DFT results

| crystal | symmetry | system | method | remark | result |
|---|---|---|---|---|---|
| hydroxylated monoclinic HfO2 (001) surface with 7.6 bridging OH/nm², after uptake of 0.9 HCl/nm² | - | removal of one surface atom as H2O(g), surface area of 1.05 nm² per cell | RPBE//r2SCAN+rVV10 | not checked against measurements; an upper bound | energy of removal at the most favourable site found, using surface ligands where any are needed 0.84 eV |
| the reaction Pt(acac)2(g) + 3 HCHO(g) → Pt(s) + 3 C2H4(g) + 7 CO(g) + 4 H2(g) | - | acac: acetylacetonate | optB88-vdW//rev-vdW-DF2 | this method missed its lab check, putting depositions too far uphill | ΔE_rxn (electronic) 6.67 eV; ΔG_rxn (200 °C, each gas at 1 bar) -1.57 eV; ΔG_rxn (300 °C, each gas at 1 bar) -3.02 eV; ΔG_rxn (400 °C, each gas at 1 bar) -4.47 eV |
| pristine (11-20) facet of AlN | - | reaction Si2H6(g) → SiH3* + SiH3* (dissociative adsorption; SiH3 goes to the N atom and SiH3 to the Al atom) at two bonded surface atoms (bare Al and bare N), in-plane supercell area of 1.07 nm² | rev-vdW-DF2//r2SCAN+rVV10 | not checked against measurements | binding energy of the reactant to the surface (negative if bound) -1.63 eV; energy change on forming the product from the separated reactants -2.15 eV |
| non-crystalline In-Zn oxide of metal composition In:Zn = 1:2 | - | O atom (bonded to 4 Zn; 3.35 Å from the defect) at an O vacancy (charge 0; the missing O was bonded to 1 In and 2 Zn; nearest metals Zn at 1.6 Å, Zn at 1.6 Å, In at 1.9 Å, Zn at 3.3 Å and Zn at 3.4 Å) | HSE06 on r2SCAN geometries | such values missed their lab check; a learned potential made the glass | nuclear quadrupole coupling constant C_Q of ¹⁷O 4.40 MHz |
| amorphous In-Zn oxide (In:Zn = 2:1) | - | In atom (bonded to 5 O; 3.68 Å from the defect) at an O vacancy (charge 0; the missing O was bonded to 3 In and 1 Zn; nearest metals In at 2.0 Å, In at 2.1 Å, In at 2.5 Å, Zn at 2.8 Å and In at 3.0 Å) | LAK on r2SCAN geometries | such values missed their lab check, which had only other elements; a learned potential made the glass; it may ionize in a larger cell | ¹¹⁵In quadrupole coupling C_Q (eQV_zz/h) 190 MHz |
| non-crystalline In-Ga oxide of metal composition In:Ga = 3:1 | - | O atom (bonded to 3 In; 3.39 Å from the defect) at interstitial H (charge -1; as H on metal; nearest metals Ga at 1.6 Å, In at 2.3 Å, In at 3.0 Å, Ga at 3.4 Å and In at 3.5 Å) | r2SCAN | not checked against measurements; a learned potential made the glass; usually not the lowest form at this charge; includes a lasting rearrangement of the glass; without the cell's charged background, about 0.2 eV higher per unit of positive charge; with the core hole its sign may differ | initial-state O 1s core-level shift (CLS) from the mean O binding energy in the defect-free film -0.29 eV; initial-state ΔBE(O 1s) vs. the same atom without the defect -0.01 eV |
| diamond (Fd-3m) with Ga on 0.781% of the C sites (1.4×10²¹ cm⁻³) | - | periodic array of neutral dopants, at the undoped r2SCAN lattice, site symmetry -43m | r2SCAN | not checked against measurements | mean bond distance between the gallium atom and its first neighbours 1.784 Å; Ga offset from the regular lattice position 0.00 Å; magnetic moment per impurity atom 0.75 Bohr magnetons; mean nearest-neighbour distance at the substitution site in the pristine host 1.541 Å |
| VN (vanadium mononitride) | P-6m2 | Au dopant on a N site, chemical-potential range limited by precipitation of the pure elements or by vacancies forming spontaneously, without other compounds as competing phases | r2SCAN | not checked against measurements | defect formation energy of dissolved Au, V-rich chemical potentials, bulk Au reference 9.17 eV; defect formation energy of dissolved Au, N-rich chemical potentials, bulk Au reference 11.88 eV |
| Si(110) with a single hydrogen atom chemisorbed on each first-layer silicon atom | - | etch step (*Si)(*SiH)2SiH + H2O2(g) → (*SiH)2SiH(OH) + *Si(OH) (H2O2 breaking the Si-Si back bond), simulation cell of 1.25 nm² | r2SCAN+rVV10 | - | ZPE correction to the reaction energy (separated reactants → product) 0.05 eV |
| bare GaN(10-10) | - | ordered monolayer of the phosphonic acid C12H24F3O3P (R-PO(OH)2 → RPO3H* + H*, R = 12,12,12-trifluorododecyl, H* on a surface anion), 2.43 molecules per nm², 2 per cell | r2SCAN+rVV10 on rev-vdW-DF2 geometries | not checked against measurements; protons moved, so the layer isn't quite the equation's product | monolayer formation energy per molecule from the uncoated substrate and the vapor (negative values favorable) -6.40 eV |
| V_O defect in the vicinity of the interface between a-Al2O3 and the (11-20) surface of ZnO | - | 3.9 Å from interface 2 on the ZnO side, site with 4 Zn neighbors | HSE06 | one site in one model; a metastable level; this method missed its lab check; includes rebonding | defect level above the ZnO VBM for a change of charge from +2 to +1 with atoms frozen in the initial-state geometry 2.78 eV; lattice relaxation energy following the vertical +2 → +1 transition 0.85 eV; defect level above the ZnO VBM for a change of charge from +1 to +2 with atoms frozen in the initial-state geometry 0.59 eV; lattice relaxation energy following the vertical +1 → +2 transition 1.34 eV; configuration coordinate displacement ΔQ for the +2/+1 transition 6.7 amu^½ Å |
| diamond-cubic Ge | Fd-3m | C on Ge's site next to N on Ge's site, at the measured lattice, charge -2, spin 1/2, about C1 symmetry, nucleus: Ge with 3 Ge at 2.49 to 2.54 Å, 3.22 Å from the atom with the most spin | HSE06 | probably depends on the cell's size; rough, as it's sensitive to the k-mesh; the isotropic part lacks core polarization | ⁷³Ge principal hyperfine coupling constant of smallest magnitude -139 MHz; ⁷³Ge principal hyperfine coupling constant of intermediate magnitude -141 MHz; germanium-73 hyperfine interaction along the principal axis of strongest coupling -156 MHz |